Computed values

crystal & symmetry & theory & result \\
\hline
tetragonal Ag$_{6}$BaSb$_{2}$ & P4/mmm & r²SCAN & nearest neighbours (Ag–Sb) 2.80 Å; nearest neighbours (Ag–Ag) 2.85 Å; nearest neighbours (Ba–Sb) 3.71 Å \\
Na4MnSc3Te8 & R-3m & r2SCAN+rVV10 & nearest neighbours (Mn–Te) 2.88 Å; nearest neighbours (Sc–Te) 2.92 Å; nearest neighbours (Na–Te) 3.16 Å \\
Sc5Ni3 & P63/mcm & r²SCAN & nearest neighbours (Sc–Ni) 2.72 Å \\
hexagonal NiFe & P$\bar{6}$m2 & r²SCAN & nearest neighbours (Fe–Fe) 2.50 Å; nearest neighbours (Ni–Ni) 2.50 Å \\
orthorhombic InCuNa$_{2}$F$_{7}$ & Pnma & r2SCAN+U & nearest neighbours (Cu–F) 1.88 Å; nearest neighbours (In–F) 2.06 Å; nearest neighbours (Na–F) 2.25 Å \\
orthorhombic Ga$_{2}$ZnRh & Cmcm & r²SCAN & nearest neighbours (Rh–Ga) 2.55 Å; nearest neighbours (Rh–Zn) 2.62 Å \\
tetragonal CuBaSe$_{2}$ & P4/nmm & r2SCAN+rVV10 & nearest neighbours (Cu–Se) 2.39 Å; nearest neighbours (Ba–Se) 3.24 Å \\
Mn3F8·12H2O & P-1 & r2SCAN+U+rVV10 & nearest neighbours (O–H) 0.97 Å; nearest neighbours (H–F) 1.63 Å; nearest neighbours (Mn–F) 1.85 Å; nearest neighbours (Mn–O) 2.12 Å \\